r²SCAN gives MnPd7Te2 in I4/mmm a reflectance (450 nm) of 55 %, a reflectance (550 nm) of 61 %, a reflectance (633 nm) of 61 % and a reflectance (650 nm) of 62 %.
r²SCAN predicts that cubic Laves phase PuNi₂ in Fd3̄m, cubic has a reflectance (450 nm) of 56 %, a reflectance (550 nm) of 55 %, a reflectance (633 nm) of 62 % and a reflectance (650 nm) of 63 %.
r²SCAN gives Sr₂Cu₅Zn₄ in Fmmm, orthorhombic a reflectance (450 nm) of 58 %, a reflectance (550 nm) of 72 %, a reflectance (633 nm) of 75 % and a reflectance (650 nm) of 74 %.
r²SCAN gives Y₅Ru₂Sb in I4/mcm, tetragonal a reflectance (450 nm) of 49 %, a reflectance (550 nm) of 51 %, a reflectance (633 nm) of 54 % and a reflectance (650 nm) of 54 %.
r²SCAN gives Ti₂RhPdAl₂ in P6̄m2, hexagonal a reflectance (450 nm) of 57 %, a reflectance (550 nm) of 57 %, a reflectance (633 nm) of 59 % and a reflectance (650 nm) of 59 %.
r²SCAN predicts that FePd2Pt in P4/mmm has a reflectance (450 nm) of 64 %, a reflectance (550 nm) of 68 %, a reflectance (633 nm) of 70 % and a reflectance (650 nm) of 70 %.
r²SCAN predicts that Hf₉Mo₄B in P6₃/mmc, hexagonal has a reflectance (450 nm) of 56 %, a reflectance (550 nm) of 57 %, a reflectance (633 nm) of 56 % and a reflectance (650 nm) of 56 %.
r²SCAN gives BaCu₂Ge₂ in P4/nmm, tetragonal a reflectance (450 nm) of 30 %, a reflectance (550 nm) of 44 %, a reflectance (633 nm) of 58 % and a reflectance (650 nm) of 59 %.
r2SCAN+U gives KV₄O₁₀ in Cmcm, orthorhombic a reflectance (450 nm) of 17 %, a reflectance (550 nm) of 17 %, a reflectance (633 nm) of 13 % and a reflectance (650 nm) of 13 %.
r²SCAN gives ScPd3Sn2 in Cmmm a reflectance (450 nm) of 46 %, a reflectance (550 nm) of 52 %, a reflectance (633 nm) of 56 % and a reflectance (650 nm) of 57 %.
r²SCAN predicts that LaRuSi in P4/nmm, tetragonal has a reflectance (450 nm) of 41 %, a reflectance (550 nm) of 48 %, a reflectance (633 nm) of 45 % and a reflectance (650 nm) of 44 %.
r²SCAN gives Ti2Ni2Cu2InGa in P-4m2 a reflectance (450 nm) of 42 %, a reflectance (550 nm) of 43 %, a reflectance (633 nm) of 43 % and a reflectance (650 nm) of 43 %.
r²SCAN gives Ca2Pd in I4/mcm a reflectance (450 nm) of 41 %, a reflectance (550 nm) of 64 %, a reflectance (633 nm) of 74 % and a reflectance (650 nm) of 75 %.
r²SCAN predicts that ScNiB₄ in Pbam, orthorhombic has a reflectance (450 nm) of 40 %, a reflectance (550 nm) of 41 %, a reflectance (633 nm) of 43 % and a reflectance (650 nm) of 43 %.
r²SCAN predicts that Ca₂Au₅Si in I4mm, tetragonal has a reflectance (450 nm) of 66 %, a reflectance (550 nm) of 65 %, a reflectance (633 nm) of 64 % and a reflectance (650 nm) of 64 %.
r²SCAN gives Pd₅InAl₄ in P4/mmm, tetragonal a reflectance (450 nm) of 35 %, a reflectance (550 nm) of 33 %, a reflectance (633 nm) of 76 % and a reflectance (650 nm) of 82 %.